DFT results

Q: What does SevenNet-l3i5 (machine-learned potential) give for rhombohedral BaMg2As2O8 in R-3, no. 148?
A: The bulk modulus is 59 GPa.

Task: estimate the SevenNet-0 (machine-learned potential) result for monoclinic Ga4PN2Sb in Pm, no. 6 (remark: doubtful: it relaxed to a cell whose proportions differ from the given one's by over 8%).
Answer: bulk modulus 53 GPa